Simulation summary

compound & case & method & remark & activation barrier from the adsorbed reactant [eV] \\
\hline
the reaction (CH3)2NNH2* → N(CH3)2* + NH2* on Ru(0001) precovered with 1.3 dmpd per nm² & 1.59 nm² cell, dmpd: 2,4-dimethylpentadienyl & r2SCAN+rVV10//rev-vdW-DF2 & the same calculation in rev-vdW-DF2 missed its lab check on clean surfaces' barriers & 0.46 \\